Calculated properties

FeRhS4 in No. 14, (001) surface, 11.0 Å film | DFT-PBEsol | magnetic moment: 0.05 μB/atom